Within r2SCAN, C-site Pd in 4H-SiC (4H, hexagonal C site, charge state +2) is found to have a Pd-Si bond length (3 nearest Si atoms) of 2.22 angstrom, a Pd–Si stretching force constant for the 3 nearest Si neighbors of 13.9 eV/Å², a Pd–Si distance (4th nearest Si atom) of 2.24 angstrom and a spring constant along the line from palladium to the 4th closest silicon atom of 13.1 eV/Å².
Within RPBE + defect scattering theory, the Cl interstitial in CoSi in P2_13 (remark: not checked against measurements; only the initial slope, as a whole at.% may add far less; may not be converged with the cell's size; a host atom left its site as it relaxed) is found to have a residual resistivity per atomic percent in the dilute limit of 1300 μΩ cm per at.%.
Within LAK + Landauer transport, the junction of 4 hcp Ti(0001) monolayers sandwiched between bcc W(110) electrodes (bottom-up layer order, 15:14:15 surface-cell ratio, up to 1.3% applied strain, close-packed rows parallel) (remark: the same calculation in r2SCAN missed its lab check on sharp joins of pure metals; an idealized interface) is found to have a Sharvin-corrected specific resistance of 4.20 fΩ m², an average probability of electron reflection of 74.9 % and a Landauer conductance divided by cross-sectional area of 0.1784 ×10¹⁵ S/m².
An O atom (in CH2O2; bonded to C, and to Si of the surface; accepting an H bond from O) of reacted HCOOH (turned into C2H5O2 (with CH3 from the slab, on Si)) on α-cristobalite SiO2 (101) with a trimethylsiloxy grafting density of 2.4 nm⁻² and a surface OH density of 2.4 nm⁻² (θ = 0.61 nm⁻²) was studied in r2SCAN on r2SCAN+rVV10 geometries (remark: one of several forms of this termination; other products may be lower), where its ground-state q_Bader(O) equals -1.39 e, its Q_Bader of O (final state, incl. core-hole charge) equals -0.80 e and its adsorbate Bader electron gain in the core-hole state (overstates charge transfer) equals 0.35.
polar orthorhombic (Pca21) Hf0.5Zr0.5O2 with Gd on 3.12% of the cation sites, Ga on 3.12% of the cation sites and compensating vacancies on 1.56% of the O sites (stress-free, one quasi-random Hf15Zr15GdGaO63 cell) was studied in r2SCAN+rVV10 (remark: not checked against measurements), where its Hill bulk modulus, BH equals 213 GPa and its Hill average of the shear modulus, μH equals 101 GPa.
interstitial H near the monoclinic ZrO2(001)/amorphous SiO2 interface (depth of 0.9 Å in amorphous SiO2 from interface 1, 1 O neighbor(s) in charge state +1, 1 Si neighbor(s) in charge state -1) was studied in r2SCAN (remark: one site in one model; shallow levels aren't counted; includes a wider rearrangement of the stack; its depth differs with its charge), where its stable charge q for EF at the VBM of monoclinic ZrO2 equals 1 e and its lowest-energy charge state with EF at the CBM of monoclinic ZrO2 equals -1 e.
A Mg atom (in C5H5Mg; bonded to 5 C, and to 3 Cu of the surface) of reacted MgCp2 (split into C5H5Mg (on Cu) and C5H5 (on Cu)) on bare Cu(111) slab (θ = 1.14 nm⁻²) was studied in PBEsol ΔSCF on r2SCAN+rVV10 geometries (remark: its lab check passed, but had no case like this; its calibration, in a metal, may not carry over; other products may be lower), where its binding energy Eb of the magnesium 2p3/2 level with respect to the Fermi energy after calibration to one experimental line equals 49.83 eV.
Within r2SCAN+rVV10, In3/H-Si(111), with one H on every top Si atom (most favorable stacked or standing-up configuration) is found to have a shortest In-In distance in the cluster of 2.94 angstrom, a nearest-neighbor distance to a surface H atom of 2.48 angstrom, a sum of the Bader charges of the cluster atoms of 0.23 e, a net Hirshfeld spin moment of the cluster of 2.6 Bohr magnetons and an energy to detach the cluster from the support with its shape held frozen (positive if bound) of 0.52 eV.
Within rev-vdW-DF2, breakdown of CCCCC already adsorbed on Ni/Si-terminated NiSi(111) into CCC* and C2* (remark: not checked against measurements; the surface itself rearranges) is found to have a ΔrE for separately adsorbed species of -0.57 eV.
layered hexagonal (held flat) Al0.83Sc0.17N with La on 4.17% of the cation sites (stress-free, one quasi-random Al38Sc8La2N48 cell) was studied in r2SCAN+rVV10, where its average QTAIM atomic charge of Al equals 2.51 e, its average QTAIM atomic charge of La equals 1.77 e, its average QTAIM atomic charge of Sc equals 1.89 e and its average QTAIM atomic charge of N equals -2.37 e.
An O atom (neighbours Ga at 1.87 Å (which has 4 O), Zn at 1.92 Å (3 O), Zn at 2.08 Å (4 O), Zn at 2.19 Å (5 O)) in InGaZnO4 with an amorphous structure (defect-free, melt-quenched sample 8) was studied in HSE06 ΔSCF on r2SCAN geometries (remark: not checked against measurements; a learned potential made the glass), where its O 1s chemical shift in binding energy, referenced to the average of all O sites in the defect-free film equals 0.35 eV.
Substitutional As in diamond (C) (spin state with total moment 0 μB for defect charge +1 and 1 μB for defect charge 0) was studied in HISS (remark: such values missed their lab check), where its E_rel (q = +1, from the q = 0 geometry) equals 0.26 eV, its S (q = +1, from the q = 0 geometry) equals 4.9, its effective harmonic phonon energy of the q = +1 potential energy curve in the +1/0 configuration coordinate diagram equals 53 meV, its E_rel (q = 0, from the q = +1 geometry) equals 0.11 eV, its S (q = 0, from the q = +1 geometry) equals 3.1 and its effective harmonic phonon energy of the q = 0 potential energy curve in the +1/0 configuration coordinate diagram equals 37 meV.